DFT results

crystal  space group  system  functional  remark  result  measured
orthorhombic ordered In0.25Ga0.75N  Amm2  -  PBEsol on HSE06 bands + spin-orbit coupling  -  μn (directional avg., T = 300 K) 2361 cm²/(V s); mean electron mobility in the plane of strain at room temperature 2381 cm²/(V s); electron mobility μe normal to the strain plane at room temperature 2320 cm²/(V s); orientation-averaged mobility of holes at room temperature 130.6 cm²/(V s); ⟨μh⟩ in the strained plane (300 K) 157.7 cm²/(V s); p-type carrier mobility at room temperature, perpendicular to the plane of applied strain 76.45 cm²/(V s)  -
ZnAlPSe  R3m  +1.6% biaxial strain in the (0001) plane  PBEsol on HSE06 bands + spin-orbit coupling  -  μn (directional avg., T = 300 K) 174.0 cm²/(V s); mean electron mobility in the plane of strain at room temperature 187.2 cm²/(V s); electron mobility μe normal to the strain plane at room temperature 147.6 cm²/(V s); orientation-averaged mobility of holes at room temperature 96.51 cm²/(V s); ⟨μh⟩ in the strained plane (300 K) 45.07 cm²/(V s); p-type carrier mobility at room temperature, perpendicular to the plane of applied strain 199.4 cm²/(V s)  -
chalcopyrite ZnSiAs2  -  -  PBEsol on HSE06 bands + spin-orbit coupling  -  μn (directional avg., T = 300 K) 418.9 cm²/(V s); basal-plane electron mobility at room temperature 500.2 cm²/(V s); μe along c at room temperature 256.4 cm²/(V s); orientation-averaged mobility of holes at room temperature 662.3 cm²/(V s); μh,ab (300 K) 545.4 cm²/(V s); μh along c at room temperature 896.0 cm²/(V s)  electron mobility = 40 cm²/(V s) (1e+09 carriers per cm³, 298 K, n-type, non-stoichiometric), electron mobility = 40 cm²/(V s) (1e+09 carriers per cm³, 298 K), hole mobility = 50 cm²/(V s)
tetragonal MgScNO  P4/mmm  -  PBEsol on HSE06 bands + spin-orbit coupling  doubtful  μn (directional avg., T = 300 K) 477.8 cm²/(V s); basal-plane electron mobility at room temperature 692.9 cm²/(V s); μe along c at room temperature 47.60 cm²/(V s); electron mobility parallel to the applied stress at room temperature 47.60 cm²/(V s); electron mobility μe at room temperature averaged over directions normal to the stress axis 692.9 cm²/(V s); orientation-averaged mobility of holes at room temperature 302.9 cm²/(V s)  -
rhombohedral LiMgP  R-3m  -  PBEsol on HSE06 bands + spin-orbit coupling  -  μn (directional avg., T = 300 K) 264.6 cm²/(V s); basal-plane electron mobility at room temperature 271.1 cm²/(V s); μe along c at room temperature 251.8 cm²/(V s); μh along c at room temperature 91.60 cm²/(V s)  -
tetragonal Zr2N2O  I4/mmm  (001)-plane biaxial strain: +1.6%  PBEsol on HSE06 bands + spin-orbit coupling  -  μn (directional avg., T = 300 K) 182.0 cm²/(V s); mean electron mobility in the plane of strain at room temperature 271.9 cm²/(V s); electron mobility μe normal to the strain plane at room temperature 2.041 cm²/(V s); orientation-averaged mobility of holes at room temperature 74.65 cm²/(V s); ⟨μh⟩ in the strained plane (300 K) 111.7 cm²/(V s); p-type carrier mobility at room temperature, perpendicular to the plane of applied strain 0.498 cm²/(V s)  -
trigonal ordered Mg0.5Zn0.5O  P3m1  uniaxial [0001] strain of +4.5%  PBEsol on HSE06 bands + spin-orbit coupling  -  μn (directional avg., T = 300 K) 221.3 cm²/(V s); electron mobility parallel to the applied stress at room temperature 207.4 cm²/(V s); electron mobility μe at room temperature averaged over directions normal to the stress axis 228.3 cm²/(V s)  -
monoclinic InGaSSe  Cm  (001)-plane biaxial strain: -2.25%  PBEsol on HSE06 bands + spin-orbit coupling  -  μn (directional avg., T = 300 K) 95.91 cm²/(V s); mean electron mobility in the plane of strain at room temperature 105.6 cm²/(V s); electron mobility μe normal to the strain plane at room temperature 76.49 cm²/(V s); orientation-averaged mobility of holes at room temperature 58.68 cm²/(V s); ⟨μh⟩ in the strained plane (300 K) 76.20 cm²/(V s); p-type carrier mobility at room temperature, perpendicular to the plane of applied strain 23.63 cm²/(V s)  -
tetragonal ordered Ga0.5Al0.5P  P-4m2  sheared by +2.25% between the [100] and [001] axes  PBEsol on HSE06 bands + spin-orbit coupling  -  μn (directional avg., T = 300 K) 254.4 cm²/(V s); orientation-averaged mobility of holes at room temperature 225.6 cm²/(V s)  -
rhombohedral ordered Si0.5Ge0.5  R-3m  (0001)-plane biaxial strain: -1.5%  PBEsol on HSE06 bands + spin-orbit coupling  -  μn (directional avg., T = 300 K) 980.8 cm²/(V s); mean electron mobility in the plane of strain at room temperature 891.8 cm²/(V s); electron mobility μe normal to the strain plane at room temperature 1159 cm²/(V s)  -
rhombohedral ordered AlP0.5Sb0.5  R3m  (0001)-plane biaxial strain: +1.2%  PBEsol on HSE06 bands + spin-orbit coupling  -  μn (directional avg., T = 300 K) 1556 cm²/(V s); mean electron mobility in the plane of strain at room temperature 1728 cm²/(V s)  -
tetragonal YSc2InN4  P4mm  (001)-plane biaxial strain: +1.5%  PBEsol on HSE06 bands + spin-orbit coupling  doubtful  μn (directional avg., T = 300 K) 167.3 cm²/(V s); mean electron mobility in the plane of strain at room temperature 250.7 cm²/(V s); electron mobility μe normal to the strain plane at room temperature 0.524 cm²/(V s)  -
rutile SnO2  P42/mnm  +3.6% uniaxial strain along [001]  PBEsol on HSE06 bands + spin-orbit coupling  -  μn (directional avg., T = 300 K) 414.9 cm²/(V s); electron mobility parallel to the applied stress at room temperature 522.5 cm²/(V s); electron mobility μe at room temperature averaged over directions normal to the stress axis 361.1 cm²/(V s)  unstrained SnO2 (P42/mnm): electron mobility = 260 cm²/(V s)
cubic CsK2Sb  -  (001)-plane biaxial strain: -1%  PBEsol on HSE06 bands + spin-orbit coupling  -  μn (directional avg., T = 300 K) 233.8 cm²/(V s); mean electron mobility in the plane of strain at room temperature 228.9 cm²/(V s); electron mobility μe normal to the strain plane at room temperature 243.6 cm²/(V s)  -
cubic BaCaAuP  F-43m  -  PBEsol on HSE06 bands + spin-orbit coupling  -  μn (directional avg., T = 300 K) 363.2 cm²/(V s); orientation-averaged mobility of holes at room temperature 126.5 cm²/(V s)  -
hexagonal GaBNAs  P-6m2  -  PBEsol on HSE06 bands + spin-orbit coupling  -  μn (directional avg., T = 300 K) 1538 cm²/(V s); basal-plane electron mobility at room temperature 2191 cm²/(V s); μe along c at room temperature 231.5 cm²/(V s); orientation-averaged mobility of holes at room temperature 721.1 cm²/(V s); μh,ab (300 K) 1033 cm²/(V s); μh along c at room temperature 97.78 cm²/(V s)  -
cubic LiZrRuBi  F-43m  -  PBEsol on HSE06 bands + spin-orbit coupling  -  μn (directional avg., T = 300 K) 156.9 cm²/(V s); orientation-averaged mobility of holes at room temperature 114.8 cm²/(V s)  -
hexagonal BaAgSb  P63/mmc  -  PBEsol on HSE06 bands + spin-orbit coupling  -  μn (directional avg., T = 300 K) 147.2 cm²/(V s); basal-plane electron mobility at room temperature 192.8 cm²/(V s); μe along c at room temperature 55.75 cm²/(V s); orientation-averaged mobility of holes at room temperature 954.9 cm²/(V s); μh,ab (300 K) 1294 cm²/(V s); μh along c at room temperature 275.7 cm²/(V s)  -
tetragonal MgGa2SnN4  I-42m  -  PBEsol on HSE06 bands + spin-orbit coupling  -  μn (directional avg., T = 300 K) 1398 cm²/(V s); basal-plane electron mobility at room temperature 1412 cm²/(V s); μe along c at room temperature 1368 cm²/(V s); orientation-averaged mobility of holes at room temperature 47.65 cm²/(V s); μh,ab (300 K) 48.60 cm²/(V s); μh along c at room temperature 45.75 cm²/(V s)  -
tetragonal InAl2P2As  I-4m2  (110)-plane biaxial strain: -4.5%  PBEsol on HSE06 bands + spin-orbit coupling  -  μn (directional avg., T = 300 K) 475.4 cm²/(V s); mean electron mobility in the plane of strain at room temperature 414.8 cm²/(V s); electron mobility μe normal to the strain plane at room temperature 596.5 cm²/(V s); orientation-averaged mobility of holes at room temperature 464.2 cm²/(V s); ⟨μh⟩ in the strained plane (300 K) 524.5 cm²/(V s); p-type carrier mobility at room temperature, perpendicular to the plane of applied strain 343.7 cm²/(V s)  -
Ba3SeTe2  P-3m1  -  PBEsol on HSE06 bands + spin-orbit coupling  -  μn (directional avg., T = 300 K) 46.09 cm²/(V s); basal-plane electron mobility at room temperature 46.21 cm²/(V s); μe along c at room temperature 45.85 cm²/(V s)  -
rhombohedral ZrS2  R-3m  under an applied pressure of 2 GPa  PBEsol on HSE06 bands + spin-orbit coupling  -  μn (directional avg., T = 300 K) 77.48 cm²/(V s); basal-plane electron mobility at room temperature 84.49 cm²/(V s); μe along c at room temperature 63.46 cm²/(V s); orientation-averaged mobility of holes at room temperature 33.98 cm²/(V s); μh,ab (300 K) 14.79 cm²/(V s); μh along c at room temperature 72.36 cm²/(V s)  ZrS2 (C6 (CdI2 type), P-3m1): electron mobility = 4.3 cm²/(V s) (single crystal, 1.1e+18 carriers per cm³, in the basal plane, 298 K, Hall mobility, n-type)
hexagonal ZnMoN2  P63/mmc  (0001)-plane biaxial strain: +0.5%  PBEsol on HSE06 bands + spin-orbit coupling  -  μn (directional avg., T = 300 K) 88.03 cm²/(V s); mean electron mobility in the plane of strain at room temperature 80.15 cm²/(V s); electron mobility μe normal to the strain plane at room temperature 103.8 cm²/(V s); orientation-averaged mobility of holes at room temperature 70.72 cm²/(V s); ⟨μh⟩ in the strained plane (300 K) 73.12 cm²/(V s); p-type carrier mobility at room temperature, perpendicular to the plane of applied strain 65.93 cm²/(V s)  -
rhombohedral WSSe  R3m  under an applied pressure of 2 GPa  PBEsol on HSE06 bands + spin-orbit coupling  -  μn (directional avg., T = 300 K) 782.4 cm²/(V s); basal-plane electron mobility at room temperature 720.7 cm²/(V s); μe along c at room temperature 905.7 cm²/(V s); orientation-averaged mobility of holes at room temperature 533.5 cm²/(V s); μh,ab (300 K) 653.4 cm²/(V s); μh along c at room temperature 293.9 cm²/(V s)  -